[r2SCAN] Cd3N2 (R-3c): enthalpy of formation = 0.4 eV per atom; vs expt.: Cd3N2 (Ia-3): formation enthalpy = 39.8 kcal/mol (298 K)
[r2SCAN] NbTaAg6S8 (#115): enthalpy of formation = -0.6 eV per atom
[PBEsol] MgAu2SiSe4 (Pmn21): enthalpy of formation = -0.4 eV per atom
[LDA] Cu2Ti (#63) (remark: doubtful: it includes the strain energy of another functional's geometry): enthalpy of formation = -0.1 eV per atom
[optB88-vdW] ZrGaInZnN4 (#6): enthalpy of formation = -0.6 eV per atom
[HSE06] MgZrSc2 (#47) (remark: doubtful: it includes the strain energy of another functional's geometry): enthalpy of formation = 0.1 eV per atom
[RPA@r2SCAN] Al4N3As (#25): enthalpy of formation = -1.1 eV per atom
[vdW-DF-cx] HCoO2 (Cmc21): enthalpy of formation = -1.2 eV per atom
[HSE06] BeMgGeTe4 (I-4): enthalpy of formation = -0.4 eV per atom
[r2SCAN] BeCd3N2O (#123): enthalpy of formation = -0.3 eV per atom
[r2SCAN] GaSc2N3 (#47): enthalpy of formation = -1.5 eV per atom
[SevenNet-l3i5 (machine-learned potential)] Mo2TiCN2 (#8): enthalpy of formation = -0.7 eV per atom